Computed values

Formula  Symmetry  System  Method  Remark  Result
Ti2Cl3I3  Amm2  -  rVV10  doubtful: the moment doesn't fit the electron count, so bands are partly filled on this k-mesh  electronic density of states near the Fermi level (within about 0.4 eV) 0.890 states/eV per atom; spin polarization near the Fermi level 11.57 %; largest atomic spin magnetic moment 0.088 μ_B
PuRu2  Fd-3m  neutral Pu vacancy, 24-atom cell  PBEsol  -  electronic density of states near the Fermi level (within about 0.4 eV) 2.137 states/eV per atom; spin polarization near the Fermi level 56.87 %; total spin moment m_s of the cell 26.4 μ_B; largest atomic spin magnetic moment 4.492 μ_B